DFT results

At the ωB97M-V//ωB97X-D3(BJ) level, the gas-phase dissociation Fe(CO)3(CNMe)⁺ → Fe(CO)3 + CNMe⁺ (CNMe: methyl isocyanide) (remark: not checked against measurements; a ground state's spin is unsure) shows a dissociation energy at 0 K of 6.82 eV.

At the PBE0-D3(BJ) on r2SCAN+rVV10 geometries level, one CH4 molecule in amorphous SiOCN network in which 11% of the atoms are hydrogen (simulation cell Si$_{40}$O$_{40}$N$_{18}$C$_{10}$H$_{14}$) (site of lowest insertion energy in one supercell, nearest atom of the unperturbed glass 2.6 Å from its center, tightest contact H–H 2.35 Å) (remark: not checked against measurements; the glass is a bond-switching model) shows a solution energy (from the free gas, negative if bound) of -0.39 eV.

According to rev-vdW-DF2//r2SCAN+rVV10, the reaction MoCl5 → MoCl5* (between the inhibitors) at a full inhibitor layer of ethanol (bound by EtOH → C2H5O* + ½ H2; 6.7 per nm²) on bare W(110) (1.48 nm² cell) (remark: not checked against measurements; the inhibitors move aside, over an unknown barrier) has a reaction energy (from the separated reactants to the adsorbed products) of -1.21 eV.

At the HSE06 on r2SCAN geometries level, an O atom (bonded to 3 In; 2.21 Å from the defect) at interstitial H (charge +1; as a hydroxyl; nearest metals Zn at 2.4 Å, In at 2.6 Å, In at 2.7 Å, In at 2.8 Å and In at 2.8 Å) in amorphous InGaZnO$_4$ cooled from the melt at 3 K/ps (remark: such values missed their lab check; a learned potential made the glass) shows a quadrupole coupling C_Q of ¹⁷O of 4.49 MHz.